Simulation summary

r2SCAN gives LaLu3S4F4 [Imm2, No. 44] a one-third of the trace of the high-frequency dielectric tensor of 5.340 and a direction-averaged n(0) of 2.311.